At the HSE06+D3(BJ)//r2SCAN+rVV10 level, Nb_4 on clean Ge(100)-p(2×2) with buckled dimers (lowest form found, unreacted with the surface) (remark: the same calculation in r2SCAN+rVV10 missed its lab check; an atom lies within the surface; rests on an intact structure that is metastable against reacting with the surface; the flat form isn't level) shows an energy to split into adsorbed clusters of 2 and 2 atoms of 2.71 eV.